At the PET-MAD-S 1.6 (machine-learned potential) level, PbGeSTe (Cm) (remark: without LO-TO splitting) shows a highest zone-center phonon of 265 cm-1.

At the DFT (PBEsol) level, orthorhombic NH4I (Imm2) (remark: without LO-TO splitting) shows a highest zone-center phonon of 3272 cm-1.

At the MACE-MPA-0 (machine-learned potential) level, cubic Mo3Ag (Pm-3n) (remark: without LO-TO splitting) shows a highest zone-center phonon of 180 cm-1.

At the HSE06+D3(BJ) level, monoclinic SO3 (P21/c) ((010) plane strained biaxially by +2%) (remark: without LO-TO splitting) shows a highest zone-center phonon of 1561 cm-1.

According to DFT (PBEsol), rhombohedral NaAlS2 (R-3m) (remark: doubtful; without LO-TO splitting) has a highest zone-center phonon of 439 cm-1.

According to SOGGA11, hexagonal CaMoN2 (P63/mmc) (remark: without LO-TO splitting) has a highest zone-center phonon of 764 cm-1.

According to DFT (PBEsol), tetragonal ZrOTe (P4/nmm) (remark: without LO-TO splitting) has a highest zone-center phonon of 541 cm-1.

At the PET-MAD-S 1.6 (machine-learned potential) level, trigonal KLiBe2Bi2 (P-3m1) (remark: without LO-TO splitting) shows a highest zone-center phonon of 409 cm-1.

According to HSEsol, orthorhombic YNiB2 (Amm2) (remark: without LO-TO splitting) has a highest zone-center phonon of 1042 cm-1.

According to GFN1-xTB (tight binding), orthorhombic GaAl3P3Sb (Pmm2) (remark: without LO-TO splitting) has a highest zone-center phonon of 414 cm-1.

At the PET-OMat-S (machine-learned potential) level, tetragonal Si2CGe (P-4m2) (remark: without LO-TO splitting) shows a highest zone-center phonon of 631 cm-1.

According to r2SCAN meta-GGA, tetragonal CsNaPdH2 (I4mm) (remark: without LO-TO splitting) has a highest zone-center phonon of 1754 cm-1.

According to PET-MAD-S 1.6 (machine-learned potential), tetragonal MoRu5Si4 (P4/mmm) (remark: without LO-TO splitting) has a highest zone-center phonon of 439 cm-1.

At the HSE06+D3 level, triclinic SeS (P1) ((010) plane strained biaxially by +1.5%) (remark: without LO-TO splitting) shows a highest zone-center phonon of 469 cm-1.

At the DFT (PBEsol) level, hexagonal Mg2PtAl (P63/mmc) (remark: without LO-TO splitting) shows a highest zone-center phonon of 344 cm-1.

According to PET-OMat-S (machine-learned potential), Pb2GeSi5 (P3m1) (remark: without LO-TO splitting) has a highest zone-center phonon of 431 cm-1.

According to PET-OMat-S (machine-learned potential), Sn5C2Ge3 (Cm) (remark: without LO-TO splitting) has a highest zone-center phonon of 531 cm-1.

According to DFT (PBEsol), tetragonal Zr2TiCu (P4/mmm) ((100) plane strained biaxially by +2%) (remark: without LO-TO splitting) has a highest zone-center phonon of 225 cm-1.

At the DFT (PBEsol) level, AcGaF6 (R-3m) (at 8 GPa) (remark: without LO-TO splitting) shows a highest zone-center phonon of 615 cm-1.

At the PET-MAD-S 1.6 (machine-learned potential) level, cubic Sn7C (P-43m) (+3% [001]/[110] shear strain) (remark: without LO-TO splitting) shows a highest zone-center phonon of 454 cm-1.

According to DFT (PBEsol), tetragonal Pd4Se (P-421c) ((001) plane strained biaxially by -3%) (remark: without LO-TO splitting) has a highest zone-center phonon of 243 cm-1.

At the PET-MAD-S 1.6 (machine-learned potential) level, NaLiSnF6 (P312) (remark: without LO-TO splitting) shows a highest zone-center phonon of 567 cm-1.

According to DFT (PBEsol), tetragonal PdCuAl2 (P4/mmm) (remark: without LO-TO splitting) has a highest zone-center phonon of 316 cm-1.

At the HSE06 hybrid DFT level, VNb (Fd-3m) (on the lattice of TaNb) (remark: doubtful; without LO-TO splitting) shows a highest zone-center phonon of 187 cm-1.

According to MACE-MPA-0 (machine-learned potential), monoclinic TaMoGe2Si2 (C2/m) (remark: without LO-TO splitting) has a highest zone-center phonon of 322 cm-1.

At the DFT (PBEsol) level, orthorhombic TaMoW6 (Cmmm) (remark: without LO-TO splitting) shows a highest zone-center phonon of 242 cm-1.

According to DFT (PBEsol), trigonal Ga2AlBAs4 (P3m1) (same cell size and shape as Ga2AlBP4) (remark: without LO-TO splitting) has a highest zone-center phonon of 668 cm-1.

At the HSE06 hybrid DFT level, monoclinic Cu2SiS3 (+3.6% [010]/[100] shear strain) (remark: without LO-TO splitting) shows a highest zone-center phonon of 574 cm-1.

At the PET-OMat-S (machine-learned potential) level, ε-Ti2N (P42/mnm) (uniaxially strained by +1.5% along [110], zero transverse strain) (remark: without LO-TO splitting) shows a highest zone-center phonon of 614 cm-1.

According to r2SCAN meta-GGA, monoclinic CdAl2Te2Se2 (C2) (remark: without LO-TO splitting) has a highest zone-center phonon of 358 cm-1.

At the PET-OMat-S (machine-learned potential) level, tetragonal RuRhGa2 (P4/mmm) (remark: without LO-TO splitting) shows a highest zone-center phonon of 244 cm-1.

According to PET-OMat-S+D3(BJ) (machine-learned potential), trigonal Sn2PtS3Se3 (P3m1) (uniaxially strained by +2.4% along [0001]) (remark: without LO-TO splitting) has a highest zone-center phonon of 320 cm-1.